Calculated properties

At the HSE06 hybrid DFT level, SrCaCdBiAs [Cmc21] shows a computed least direct gap of 0.59 eV, a density of 5.67 g/cm³ and an energy above competing phases of 36 meV/atom.

At the HSE06 hybrid DFT level, ordered Sr0.5Ca0.5O2 [I41/amd] shows a computed least direct gap of 4.68 eV and a density of 4.06 g/cm³.

According to HSE06 hybrid DFT, CNCl [Pmmn] has a computed least direct gap of 7.20 eV.

At the HSE06 hybrid DFT level, Cs3IO5 [Cmcm] shows a computed least direct gap of 4.09 eV, a density of 4.90 g/cm³ and an energy above competing phases of -57 meV/atom.

At the HSE06 hybrid DFT level, KBi2ScO6 [R3] shows a computed least direct gap of 3.20 eV.

At the HSE06 hybrid DFT level, Cs2KWO3F3 [R3m] shows a computed least direct gap of 6.16 eV.

At the HSE06 hybrid DFT level, TiP2S6 [Fdd2] shows a computed least direct gap of 2.36 eV.

According to HSE06 hybrid DFT, TlSbO2 [C2/c] has a computed least direct gap of 2.91 eV.

At the HSE06 hybrid DFT level, SiNCl [Pmmn] shows a computed least direct gap of 4.20 eV.

According to HSE06 hybrid DFT, ordered Cs0.5Rb0.5PdTe2 [C2221] has a computed least direct gap of 1.21 eV.

At the r2SCAN meta-GGA level, BiHg3S4Cl [P63mc] shows a computed least direct gap of 2.07 eV.

At the HSE06 hybrid DFT level, TlAlMo2O8 [P-3m1] shows a computed least direct gap of 5.32 eV.